First-principles data

We ran r2SCAN+rVV10 on restructured a-SiO2 with F after substituting 2 F for each of 1.4 O atoms per nm² (surface unit cell of 1.45 nm²) (remark: one patch of a glass that a learned potential made) and found that its broken backbonds per supercell is 0.0.